DFT results

Task: estimate the r2SCAN+D3(BJ) result for rhombohedral CaAl₂SnO₆ (R3) (remark: without LO-TO splitting).
Answer: highest zone-center phonon frequency 754 cm-1

Q: What does r2SCAN meta-GGA give for hexagonal CoB (cobalt monoboride) (P6₃/mmc) (remark: without LO-TO splitting)?
A: The highest zone-center phonon frequency is 757 cm-1.

Task: estimate the HSE06 hybrid DFT result for orthorhombic TiTaNi₂Al₄ (Pmm2) (remark: without LO-TO splitting).
Answer: highest zone-center phonon frequency 371 cm-1

Task: estimate the r2SCAN+D3(BJ) result for rhombohedral KHBr₂ (R-3m) (remark: without LO-TO splitting).
Answer: highest zone-center phonon frequency 870 cm-1

Q: What does r2SCAN meta-GGA give for monoclinic PbCO₂Cl (C2/m) (biaxially strained by -2% in the (010) plane) (remark: without LO-TO splitting)?
A: The highest zone-center phonon frequency is 1651 cm-1.

Task: estimate the r2SCAN+D3(BJ)-ATM result for rhombohedral SrCdSSe (R3m) (remark: without LO-TO splitting).
Answer: highest zone-center phonon frequency 227 cm-1

Task: estimate the DFT (PBEsol) result for monoclinic Sr₂Ag₃In (Cm) (pressurized to 3 GPa) (remark: without LO-TO splitting).
Answer: highest zone-center phonon frequency 158 cm-1

Q: What does SevenNet-l3i5 (machine-learned potential) give for hexagonal HfCuAl (P-6m2) (remark: without LO-TO splitting)?
A: The highest zone-center phonon frequency is 311 cm-1.